First-principles data

The etch step (*Si)2(*SiCl)Si• + Br2(g) → (*Si)2(*SiCl)SiBr + Br(g) (the dangling bond taking Br from Br2) on Si(100)-(2×1), with one Cl on each dimer atom (1.18 nm² cell) was studied in rev-vdW-DF2//r2SCAN+rVV10 (remark: r2SCAN+rVV10 missed its lab check on barriers; no saddle was found; semilocal DFT tends to lower or remove radicals' barriers), where its maximum energy climb along the path through desorption, from any state to a later one equals 0.42 eV.

near-surface diffusion of N deeper into Al/Sc-terminated Al3Sc(111) (N_ads → N_sub for the weakest-bound of 4 adatoms per cell (4.6 atoms nm⁻²), minimum-energy sites, subsurface site taken within the first 2.15 Å, coadsorbates staying on the surface) was studied in BEEF-vdW on rescaled rev-vdW-DF2 geometries (remark: not checked against measurements), where its overall barrier height excluding zero-point energy equals 0.85 eV.